{"formula": "tetragonal Zn4AuAgNi6", "sg": "No. 139", "xc": "r2SCAN", "volume per atom [Å3/atom]": 12}
{"formula": "orthorhombic SiCl2F3I", "sg": "No. 64", "xc": "r2SCAN+D3(BJ)", "volume per atom [Å3/atom]": 23}
{"formula": "trigonal Al3CuNi2", "sg": "No. 156", "case": "constrained to the Ni2AgAl3 lattice", "xc": "HSE06", "calculated VBM–CBM gap [eV]": 0.0}
{"formula": "hexagonal BTe3O3F15", "sg": "No. 176", "case": "+3% (0001) biaxial strain, out-of-plane dimension fixed", "xc": "r2SCAN", "average electron effective mass [m_0]": 1.24}